Calculated properties

Formula	Symmetry	Functional	Result
NaAcW₂O₈ (sodium actinium tungsten oxide)	I4̄, #82	r2SCAN with spin–orbit coupling	SOC-induced valence-band spin splitting 0.00 meV; conduction-band spin splitting 0.00 meV
PrCuSe₂ (praseodymium copper selenide)	P2₁/c, #14	r2SCAN	m*h (8° off [101]) 0.30 m₀; m*h (12° off [101̄]) 1.0 m₀; hole mass along the b-axis 1.2 m₀
La₃SiTe₂	Fddd, #70	r2SCAN+rVV10	average Bader volume of La 24.4 Å3; average Bader volume of Si 37.8 Å3; average Bader volume of Te 42.9 Å3
MoRhSi (molybdenum rhodium silicide)	Pnma, #62	r2SCAN	resistivity–mean free path product along the worst axis 62.8 ×10⁻¹⁶ Ω m²
BaPd₆Ge₄ (barium palladium germanide)	P6̄m2, #187	r2SCAN	bulk elastic modulus 128 GPa
InGaBr₄ (indium gallium bromide)	P2/c, #13	r2SCAN+rVV10	average volume per atom 33.1 A^3/atom
Rb₄RhAsCl₁₂	P4/mmm, #123	r2SCAN+rVV10	formation energy -1.54 eV atom⁻¹
BaMnN₂ (barium manganese nitride)	Cmce, #64	r2SCAN	average Bader volume of Ba 24.4 Å3; average Bader volume of Mn 8.9 Å3; average Bader volume of N 15.5 Å3
K₃GdGe₃O₈(OH)₂	Pnma, #62	r2SCAN	Ge 4s electron count per atom (filled states) 0.6; DOS-weighted average of E − E_VBM over occupied Ge 4s states -6.75 eV; Ge 4p electron count per atom (filled states) 1.0; DOS-weighted average of E − E_VBM over occupied Ge 4p states -3.57 eV; O 2p electron count per atom (filled states) 5.0; DOS-weighted average of E − E_VBM over occupied O 2p states -1.91 eV
ScCrPd₁₄ intermetallic	P4/mmm, #123	r2SCAN	Vzz(Sc) -0.46 ×10²¹ V/m²; EFG asymmetry parameter η at the Sc site 0.00; magnitude of the Sc quadrupole coupling constant 2.47 MHz; highest NQR transition frequency for Sc 0.529 MHz; Vzz(Cr) 1.22 ×10²¹ V/m²; EFG asymmetry parameter η at the Cr site 0.00
AgPbBiCl6	P-31c	r2SCAN+rVV10	Ag 4d electron count per atom (filled states) 9.9; DOS-weighted average of E − E_VBM over occupied Ag 4d states -1.60 eV; Pb 6s electron count per atom (filled states) 2.0; DOS-weighted average of E − E_VBM over occupied Pb 6s states -6.63 eV; Pb 6p electron count per atom (filled states) 1.2; Bi 6s electron count per atom (filled states) 2.0
Sr(SH)Br	P63mc	r2SCAN+rVV10	in-plane (ab) electron effective mass 0.78 m₀; me*[001] 0.52 m₀
Ba₂ScPuO₆ (barium scandium plutonium oxide)	Fm3̄m, #225	r2SCAN	Sc–O nearest-neighbor distance 2.11 Å; Pu–O nearest-neighbor distance 2.13 Å; Ba–O nearest-neighbor distance 2.99 Å
BaScF₆ (barium scandium fluoride)	R3̄m, #166	r2SCAN	magnitude of the Sc quadrupole coupling constant 15.0 MHz; highest NQR transition frequency for Sc 3.21 MHz; Vzz(F) 6.28 ×10²¹ V/m²; EFG asymmetry parameter η at the F site 0.39
Ta₄NiIr intermetallic	I422, #97	r2SCAN	electronic density of states at the Fermi level N(EF) 0.88 per eV per atom
SrTiSiO5	C2/c	r2SCAN shifted to the HSE06 gap	refractive index at 589 nm normal to the bc plane 1.92; b-axis refractive index at 589 nm 1.94; nc(589 nm) 2.12
Rb₂NaAgCl₅ (rubidium sodium silver chloride)	Cmc2₁, #36	r2SCAN+rVV10	Vzz(Na) 0.62 ×10²¹ V/m²; EFG asymmetry parameter η at the Na site 0.85; magnitude of the Na quadrupole coupling constant 1.56 MHz; highest NQR transition frequency for Na 0.871 MHz; Vzz(Ag) 14.3 ×10²¹ V/m²; EFG asymmetry parameter η at the Ag site 0.47
Ca4Fe9O17	P1	r2SCAN+U	average Bader volume of Ca 11.7 Å3; average Bader volume of Fe 8.7 Å3; average Bader volume of O 13.6 Å3
LiRaAs (lithium radium arsenide)	P6₃/mmc, #194	r2SCAN+rVV10 shifted to the HSE06 gap	zero-frequency electronic refractive index 2.84; electronic dielectric constant 8.08; index of refraction at 589 nm 3.61; long-wavelength Δn 0.257; birefringence Δn at 589 nm 0.111; photon energy at which the direct absorption coefficient reaches 1 μm⁻¹ 1.33 eV
ScZr₉O₂₀ (scandium zirconium oxide)	P1, #1	r2SCAN	average Bader volume of Sc 8.4 Å3; average Bader volume of Zr 9.9 Å3; average Bader volume of O 12.1 Å3
Y3MgAgAu2Al2	Amm2	r2SCAN	C11 108 GPa; C12 82.6 GPa; C13 71.7 GPa; C22 127 GPa; C23 52.8 GPa; C33 133 GPa
BaLa₂Te₃ (barium lanthanum telluride)	P3̄m1, #164	r2SCAN+rVV10	avg. Bader charge (Ba) 1.32 e; avg. Bader charge (La) 1.53 e; avg. Bader charge (Te) -1.46 e
Y₃Ir₇Ga₂ intermetallic	R3̄m, #166	r2SCAN	N(EF) including spin-orbit coupling 0.61 per eV per atom
Na₃PmEr₂S₆ (sodium promethium erbium sulfide)	C2/m, #12	r2SCAN	electron effective mass me* along the a direction 0.49 m₀; b-axis electron effective mass 0.50 m₀; conduction-band effective mass normal to the (001) plane 0.72 m₀
CoV₂S₆ (cobalt vanadium sulfide)	C2/m, #12	r2SCAN+rVV10	avg. Bader charge (Co) 0.65 e; avg. Bader charge (V) 1.56 e; avg. Bader charge (S) -0.63 e
La₂CuAu₂ intermetallic	C2/m, #12	r2SCAN	avg. Bader charge (La) 1.52 e; avg. Bader charge (Cu) -0.39 e; avg. Bader charge (Au) -1.32 e
YRhCuGe2	I-4m2	r2SCAN	unscreened Drude plasma energy 4.82 eV; lowest of the three principal unscreened plasma energies 4.18 eV; lowest plasmon energy ħω_pl 15.81 eV; quasi-static Q_LSPR (−ε1/ε2) at 633 nm 0.02; solar absorptance αs (opaque) 43 %; daylight transmittance of a 10 nm film 40 %
Sc₂RuZn₂ intermetallic	I4/mmm, #139	r2SCAN	ε2^inter(0.5 eV) 9.1; ε2^inter(0.75 eV) 38; ε2^inter(1 eV) 30; ε2^inter(1.25 eV) 28; ε2^inter(1.5 eV) 32; ε2^inter(2 eV) 28
Hf₂RhGe₂ (hafnium rhodium germanide)	P4/mbm, #127	r2SCAN	Re(ε) at 633 nm 8.9; imaginary part of the relative permittivity at 633 nm 19
Ag₂TiO₃ (silver titanium oxide)	C2/c, #15	GW (G0W0@r2SCAN)	calculated direct band gap 2.64 eV; quasiparticle weight at the valence band maximum 0.74; quasiparticle residue at the bottom of the conduction band 0.78; calculated E_gap with SO coupling 2.61 eV; calculated lowest direct bandgap including spin-orbit interaction 2.61 eV
YBi₂O₄I	P4/mmm, #123	r2SCAN	shear modulus of elasticity 41.5 GPa; elastic modulus (E) 105 GPa; transverse contraction ratio 0.26; mass density 7.83 g/cc; bulk modulus under hydrostatic loading 66.1 GPa; universal elastic anisotropy index 1.3
ZnTiO3	Cmc21	r2SCAN	avg. Bader charge (Zn) 1.35 e; avg. Bader charge (Ti) 2.35 e; avg. Bader charge (O) -1.24 e